According to LDA, wz-Al$_{0.75}$Sc$_{0.25}$N with Si and compensating vacancies on 6.25% and 2.08% of the cation lattice sites, respectively ((0001) film, in-plane biaxial strain -1%, a single quasi-random Al$_{32}$Sc$_{12}$Si$_{3}$N$_{48}$ configuration) (remark: not checked against measurements) has an open-circuit LA velocity along c, v$_{L}$^D of 9.16 km s⁻¹.